Calculated properties

Crystal & Case & Theory & Remark & Shortest Y-N distance from the solute [Å] & Shortest Y-Mo distance from the solute [Å] & Shortest Y-Ti distance from the solute [Å] & Bader charge of the Y solute [e] & Hirshfeld magnetic moment of the Y solute [μB] & Voronoi volume of the Y solute [Å³] \\
\hline
Y at the Mo(110)/TiN(001) coincidence interface & site of lowest segregation energy, one solute atom per 0.84 nm², near-coincidence match of 12:10 surface cells, in-plane rotation 26.2°, misfit accommodated by straining TiN -1.9% and -4.1% & DFT-r2SCAN & an idealized interface, with no sites tried inside the TiN & 2.32 & 2.67 & 2.96 & 1.40 & 0.00 & 19.0 \\